formula; space group; functional; result
V2O4·H2O; Fmm2; DFT-r2SCAN; "largest atomic moment 0.66 μB; magnetisation 0.00 T; lead of parallel spins over the best other order -20 meV per magnetic atom"
F6KMn2Rb; Fm-3m; r2SCAN+U; "largest atomic moment 4.24 μB; magnetisation 0.00 T; lead of parallel spins over the best other order -31.3 meV per magnetic atom"
CuF6Fe; R-3; DFT-r2SCAN; "largest atomic moment 4.06 μB; magnetisation 0.89 T"
Cr2O5; P1; r2SCAN+U; "largest atomic moment 1.27 μB; magnetisation 0.00 T; lead of parallel spins over the best other order -3 meV per magnetic atom"